First-principles data

## a-In–Ga–Zn–O with cation ratio In:Ga:Zn = 1:2:1, O atom (bonded to 1 In and 2 Ga; 3.23 Å from the defect) at an O vacancy (charge +2; the missing O was bonded to 1 In and 2 Ga; nearest metals Ga at 2.0 Å, In at 2.4 Å, Ga at 3.0 Å, Ga at 3.1 Å and Ga at 3.2 Å)
r²SCAN results
remark: such values missed their lab check; a learned potential made the glass
¹⁷O quadrupolar coupling constant C_Q: 4.16 MHz
EFG asymmetry parameter η: 0.59

## amorphous ternary oxide containing indium and zinc in a mole ratio of 1 to 5, O atom (bonded to 4 Zn; 3.70 Å from the defect) at interstitial H (charge -1; as a hydroxyl; nearest metals Zn at 2.5 Å, Zn at 2.6 Å, Zn at 2.6 Å, Zn at 2.7 Å and In at 2.7 Å)
HSE06 on r2SCAN geometries results
remark: such values missed their lab check; a learned potential made the glass; it may ionize in a larger cell; metals trap two of the electrons, and in HSE06 such forms are almost never as stable as charge +1; includes a lasting rearrangement of the glass
¹⁷O quadrupolar coupling constant C_Q: -1.98 MHz

## amorphous ternary oxide containing indium and gallium in a mole ratio of 1 to 2, O atom (neighbours Ga at 1.82 Å (which has 4 O), Ga at 1.96 Å (3 O), In at 2.10 Å (5 O); 2.35 Å from the defect) at an O vacancy (charge 0; the missing O was bonded to 1 In and 2 Ga; nearest metals Ga at 1.5 Å, In at 1.9 Å, Ga at 2.4 Å, In at 3.2 Å and Ga at 3.6 Å)
r²SCAN results
remark: such values missed their lab check; a learned potential made the glass
¹⁷O quadrupolar coupling constant C_Q: 4.80 MHz
EFG asymmetry parameter η: 0.28

## amorphous ternary oxide containing gallium and zinc in a mole ratio of 1 to 1, O atom (bonded to 1 Ga and 3 Zn; 3.20 Å from the defect) at an O vacancy holding one H (charge -1; as H on metal; the missing O was bonded to 2 Ga and 1 Zn; nearest metals Ga at 1.9 Å, Zn at 2.1 Å, Ga at 2.6 Å, Zn at 3.0 Å and Zn at 3.1 Å)
r²SCAN results
remark: such values missed their lab check; a learned potential made the glass; metals trap two of the electrons
¹⁷O quadrupolar coupling constant C_Q: -2.24 MHz
EFG asymmetry parameter η: 0.65

## amorphous In-Ga-Zn oxide (In:Ga:Zn = 10:1:1), O atom (bonded to 2 In and 1 Ga; to 3 In and 1 Ga without the defect; 1.68 Å from the defect) at interstitial H (charge -1; as a hydroxyl; nearest metals In at 2.4 Å, In at 2.5 Å, In at 2.7 Å, In at 2.9 Å and Ga at 3.2 Å)
HSE06 on r2SCAN geometries results
remark: such values missed their lab check; a learned potential made the glass; it may ionize in a larger cell; metals trap two of the electrons, and in HSE06 such forms are almost never as stable as charge +1; includes a lasting rearrangement of the glass
¹⁷O quadrupolar coupling constant C_Q: 4.42 MHz

## a-In–Ga–Zn–O with cation ratio In:Ga:Zn = 5:1:6, O atom (bonded to 2 In and 2 Zn; to 1 In and 2 Zn without the defect; 2.57 Å from the defect) at interstitial H (charge -1; as H on metal; nearest metals Zn at 1.7 Å, In at 1.9 Å, Zn at 2.2 Å, Zn at 3.3 Å and In at 3.5 Å)
LAK on r2SCAN geometries results
remark: such values missed their lab check; a learned potential made the glass; usually not the lowest form at this charge
¹⁷O quadrupolar coupling constant C_Q: 2.66 MHz

## a-In–Ga–Zn–O with cation ratio In:Ga:Zn = 1:4:1, O atom (bonded to 1 In and 2 Ga; 2.91 Å from the defect) at an O vacancy (charge 0; the missing O was bonded to 1 In, 2 Ga and 1 Zn; nearest metals Ga at 1.5 Å, Zn at 1.8 Å, In at 2.3 Å, Ga at 2.8 Å and Zn at 3.1 Å)
r²SCAN results
remark: such values missed their lab check; a learned potential made the glass; the sign means little, as η is near 1
¹⁷O quadrupolar coupling constant C_Q: 5.92 MHz
EFG asymmetry parameter η: 0.98

## amorphous In-Zn oxide (In:Zn = 5:1), O atom (bonded to 3 In and 1 Zn; 2.85 Å from the defect) at interstitial H (charge -1; as H on metal; nearest metals In at 1.9 Å, In at 1.9 Å, In at 3.1 Å, In at 3.3 Å and Zn at 3.4 Å)
HSE06 on r2SCAN geometries results
remark: such values missed their lab check; a learned potential made the glass; usually not the lowest form at this charge
¹⁷O quadrupolar coupling constant C_Q: -1.91 MHz

## a-In–Ga–Zn–O with cation ratio In:Ga:Zn = 2:1:3, O atom (bonded to 2 In and 2 Zn; 3.64 Å from the defect) at interstitial H (charge +1; as a hydroxyl; nearest metals Ga at 2.5 Å, In at 2.5 Å, Ga at 2.8 Å, Zn at 2.9 Å and In at 2.9 Å)
r²SCAN results
remark: such values missed their lab check; a learned potential made the glass
¹⁷O quadrupolar coupling constant C_Q: 3.15 MHz
EFG asymmetry parameter η: 0.58

## a-In–Ga–Zn–O with cation ratio In:Ga:Zn = 1:1:2, O atom (bonded to 1 In, 1 Ga and 1 Zn; 3.44 Å from the defect) at an O vacancy (charge +2; the missing O was bonded to 1 Ga and 2 Zn; nearest metals Zn at 2.4 Å, Zn at 2.5 Å, Ga at 3.0 Å, Zn at 3.1 Å and Ga at 3.3 Å)
LAK on r2SCAN geometries results
remark: such values missed their lab check; a learned potential made the glass
¹⁷O quadrupolar coupling constant C_Q: 5.48 MHz

## amorphous In-Ga-Zn oxide (In:Ga:Zn = 3:2:1), O atom (bonded to 1 In and 2 Ga; 2.65 Å from the defect) at an O vacancy (charge 0; the missing O was bonded to 1 In, 1 Ga and 2 Zn; nearest metals In at 1.7 Å, Zn at 1.9 Å, Zn at 2.2 Å, Ga at 2.6 Å and In at 3.6 Å)
HSE06 on r2SCAN geometries results
remark: such values missed their lab check; a learned potential made the glass; includes a lasting rearrangement of the glass; the sign means little, as η is near 1
¹⁷O quadrupolar coupling constant C_Q: 4.98 MHz

## a-In–Ga–Zn–O with cation ratio In:Ga:Zn = 5:1:3, O atom (bonded to 3 In and 1 Zn; 2.68 Å from the defect) at an O vacancy holding one H (charge -1; as H on metal; the missing O was bonded to 2 In, 1 Ga and 1 Zn; nearest metals Ga at 1.8 Å, In at 2.1 Å, In at 2.2 Å, Zn at 2.2 Å and In at 3.5 Å)
r²SCAN results
remark: such values missed their lab check; a learned potential made the glass; it may ionize in a larger cell; metals trap two of the electrons, and in HSE06 such forms are almost never as stable as charge +1
¹⁷O quadrupolar coupling constant C_Q: -3.99 MHz
EFG asymmetry parameter η: 0.29

## a-In–Ga–Zn–O with cation ratio In:Ga:Zn = 2:3:1, O atom (bonded to 2 In and 2 Ga at 1.96 to 2.35 Å), quenched sample no. 3, free of defects
HSE06 on r2SCAN geometries results
remark: such values missed their lab check; a learned potential made the glass
¹⁷O quadrupolar coupling constant C_Q: -3.92 MHz

## amorphous InGaZnO4 with a low mass density of 5.24 g cm⁻³, O atom (bonded to 1 Ga and 3 Zn; 3.20 Å from the defect) at an O vacancy with one H 3.7 Å away (charge -1; as H on metal; the missing O was bonded to 1 In and 2 Zn; the metals nearest to the vacant site are In at 1.7 Å, Zn at 1.8 Å, Zn at 1.9 Å, Zn at 2.5 Å and Zn at 3.2 Å)
r²SCAN results
remark: such values missed their lab check; a learned potential made the glass; metals trap two of the electrons, and in HSE06 such forms are almost never as stable as charge +1
¹⁷O quadrupolar coupling constant C_Q: -2.72 MHz
EFG asymmetry parameter η: 0.57

## amorphous In-Ga-Zn oxide (In:Ga:Zn = 3:1:2), O atom (bonded to 2 In and 2 Zn; 3.49 Å from the defect) at an O vacancy (charge +2; the missing O was bonded to 3 In; nearest metals In at 2.5 Å, In at 2.6 Å, In at 3.0 Å, Zn at 3.2 Å and Zn at 3.4 Å)
LAK on r2SCAN geometries results
remark: such values missed their lab check; a learned potential made the glass
¹⁷O quadrupolar coupling constant C_Q: 1.78 MHz

## amorphous ternary oxide containing indium and zinc in a mole ratio of 1 to 2, O atom (bonded to 1 In and 2 Zn; 2.90 Å from the defect) at an O vacancy with one H 2.6 Å away (charge -1; as H on metal; the missing O was bonded to 2 In and 1 Zn; the metals nearest to the vacant site are Zn at 1.7 Å, In at 1.7 Å, In at 1.9 Å, In at 3.2 Å and Zn at 3.7 Å)
r²SCAN results
remark: such values missed their lab check; a learned potential made the glass; metals trap two of the electrons, and in HSE06 such forms are almost never as stable as charge +1
¹⁷O quadrupolar coupling constant C_Q: 3.18 MHz
EFG asymmetry parameter η: 0.54

## a-In–Ga–Zn–O with cation ratio In:Ga:Zn = 2:1:2, O atom (bonded to 3 In and 1 Zn; 3.02 Å from the defect) at an O vacancy (charge 0; the missing O was bonded to 1 In and 3 Zn; nearest metals Zn at 1.5 Å, In at 1.9 Å, Zn at 2.3 Å, Zn at 2.5 Å and Zn at 3.7 Å)
r²SCAN results
remark: such values missed their lab check; a learned potential made the glass
¹⁷O quadrupolar coupling constant C_Q: 1.12 MHz
EFG asymmetry parameter η: 0.48

## amorphous ternary oxide containing indium and gallium in a mole ratio of 1 to 5, O atom (bonded to 1 In and 2 Ga; 3.19 Å from the defect) at an O vacancy holding one H (charge -1; as H on metal; the missing O was bonded to 3 Ga; nearest metals Ga at 1.6 Å, Ga at 1.8 Å, Ga at 2.5 Å, Ga at 3.4 Å and Ga at 3.6 Å)
LAK on r2SCAN geometries results
remark: such values missed their lab check; a learned potential made the glass; metals trap two of the electrons, and in HSE06 such forms are almost never as stable as charge +1
¹⁷O quadrupolar coupling constant C_Q: 7.22 MHz

## In2O3 in the amorphous phase, O atom (bonded to 3 In at 2.07 to 2.11 Å) (the lower in coupling of 2 such), quenched sample no. 7, free of defects
r²SCAN results
remark: such values missed their lab check; a learned potential made the glass
¹⁷O quadrupolar coupling constant C_Q: 4.75 MHz
EFG asymmetry parameter η: 0.38

## amorphous In-Ga oxide (In:Ga = 1:1), O atom (bonded to 4 In; to 3 In without the defect; 3.42 Å from the defect) at an O vacancy (charge +2; the missing O was bonded to 3 In and 1 Ga; nearest metals In at 2.4 Å, In at 2.4 Å, Ga at 2.5 Å, In at 2.6 Å and Ga at 3.1 Å)
LAK on r2SCAN geometries results
remark: such values missed their lab check; a learned potential made the glass; includes a lasting rearrangement of the glass
¹⁷O quadrupolar coupling constant C_Q: 1.48 MHz

## amorphous In-Ga oxide (In:Ga = 2:1), O atom (bonded to 2 In and 1 Ga at 1.84 to 2.10 Å), defect-free, quenched sample 7
HSE06 on r2SCAN geometries results
remark: such values missed their lab check; a learned potential made the glass
¹⁷O quadrupolar coupling constant C_Q: 5.78 MHz

## a-In–Ga–Zn–O with cation ratio In:Ga:Zn = 3:1:1, O atom (bonded to 3 In and 1 Ga; 2.64 Å from the defect) at interstitial H (charge +1; as a hydroxyl; nearest metals In at 2.3 Å, In at 2.6 Å, In at 2.7 Å, In at 2.9 Å and In at 3.3 Å)
HSE06 on r2SCAN geometries results
remark: such values missed their lab check; a learned potential made the glass; includes a lasting rearrangement of the glass; the sign means little, as η is near 1
¹⁷O quadrupolar coupling constant C_Q: -2.03 MHz

## amorphous In-Ga-Zn oxide (In:Ga:Zn = 1:3:6), O atom (bonded to 3 Zn; 3.10 Å from the defect) at an O vacancy (charge 0; the missing O was bonded to 1 Ga and 3 Zn; nearest metals Ga at 1.6 Å, Zn at 1.7 Å, Zn at 1.8 Å, Zn at 2.7 Å and Zn at 3.0 Å)
LAK on r2SCAN geometries results
remark: such values missed their lab check; a learned potential made the glass
¹⁷O quadrupolar coupling constant C_Q: 4.98 MHz

## amorphous Ga-Zn oxide (Ga:Zn = 5:1), O atom (bonded to 2 Ga and 1 Zn; 3.01 Å from the defect) at an O vacancy with one H 2.2 Å away (charge -1; as H on metal; the missing O was bonded to 2 Ga and 1 Zn; the metals nearest to the vacant site are Ga at 1.6 Å, Ga at 1.7 Å, Zn at 2.4 Å, Ga at 3.0 Å and Ga at 3.1 Å)
LAK on r2SCAN geometries results
remark: such values missed their lab check; a learned potential made the glass; metals trap two of the electrons
¹⁷O quadrupolar coupling constant C_Q: 4.90 MHz